Calculated properties

| crystal | system | functional | remark | infrared intensity (per cell, field normal to the surface) [km/mol] |
|---|---|---|---|---|
| Q³ α-cristobalite SiO₂(101) surface (4.9 SiOH nm⁻²) | band of the Si-O stretch of OH bonded to Si (mixed with the bend of OH bonded to Si; motion of the slab's own bonds; the higher in wavenumber of 2 such; 2 modes per cell) at the reacting site after the step O-H* + SiMe3(OMe) → O-SiMe2(OMe)* + CH4, 1.6 nm² cell | r²SCAN+rVV10 | not checked against measurements; the product may have lower forms | 24 |